Simulation summary

r²SCAN predicts that zavaritskite (BiOF) (P4/nmm) has a formation energy of -1.97 eV per atom.
GGA-PBE gives Ga3AsSb2 (Imm2, #44) (uniaxially strained by +1% along [010], zero transverse strain) an energy relative to the unstrained cell of 0.813 meV/atom and a uniaxial stress, positive in tension of 0.951 GPa.
r²SCAN gives PbCd4Te5 (C2/m, #12) a density of states within about 0.2 eV of the Fermi level of 0.051 states/eV per atom.
GGA-PBEsol gives MnFe2Co2 (Fmmm, #69) (-1% (001) biaxial strain) a density of states within about 0.2 eV of the Fermi level of 1.381 states/eV per atom, a spin polarisation near the Fermi level of -16.78 % and a largest spin moment on one atom of 2.309 μB.
r2SCAN+D3(BJ) predicts that Cd5SnS2Se4 (P3m1, #156) (remark: doubtful) has a hole mass (harmonic mean over directions) of 1.701 m_e.
PBE+D3(BJ) predicts that a sheet of Na2H6SnO6 has an electron affinity of 1.99 eV.
AM05 gives orthorhombic platinum silicide (-1.5% (001) biaxial strain) a density of states within about 0.2 eV of the Fermi level of 0.253 states/eV per atom.
GGA-PBE gives pyrochlore Lu2Ti2O7 (Fd-3m) (remark: doubtful: it includes the strain energy of another functional's geometry) a formation energy of -3.23 eV per atom.
GGA-PBEsol predicts that Sn3Ge3N8 (P-6) (+2% uniaxial strain along [1-100]) has an energy relative to the unstrained cell of 2.063 meV/atom and a uniaxial stress, positive in tension of 2.495 GPa.
GGA-PBEsol predicts that Mg4S2SeTe (Cmmm, #65) has a volume of 20.3 Å³ per atom.
GGA-PBE gives ZrTi3O8 (C222, #21) ((010)-plane biaxial strain: +3%, cell clamped out of plane) an energy relative to the unstrained cell of 28.57 meV/atom and a mean in-plane stress, positive in tension of 11.34 GPa.
GGA-PBE gives ScGaO3 (R3c) (on the lattice of ScAlO3) (remark: doubtful) a mean electron effective mass of 0.57 electron masses.
MACE-MPA-0 (machine-learned potential) gives Ag3Zn3Sn2 (Pm, #6) (+1% (010) biaxial strain) an energy relative to the unstrained cell of 0.455 meV/atom and a mean in-plane stress, positive in tension of 0.369 GPa.
rev-vdW-DF2 predicts that GeBiSbTe4 (R3m, #160) has a lattice constant a of 4.314 Å, a lattice constant c of 41.57 Å, a density of 6.795 g/cm³, a mean distance to the nearest neighbour of 3.010 Å, a shortest distance from Sb to its first shell of neighbours of 3.033 Å and a longest distance from Sb to its first shell of neighbours of 3.163 Å.
GGA-PBE gives Mn10PdAg3 (P6_3/mmc, #194) a formation energy of 0.50 eV per atom.
revPBE gives SnGe (P6_3/mmc, #194) (at 6 GPa) a volume of 22.9 Å³ per atom.